compound; symmetry; theory; E_mix (ref. BaBr2 and BaCl2, both P-62m) [meV/atom]
Ba3Br2Cl4; Amm2; optB88-vdW; 39.84